Computed values

According to BEEF-vdW, monoclinic ordered Cu2Al0.5In0.5S3 (space group Cm) (remark: doubtful: it includes the strain energy of another functional's geometry) has an energy of mixing ΔE_mix (reference states: Cu2AlS3 and Cu2InS3, both in space group Imm2) of 4.719 meV atom⁻¹.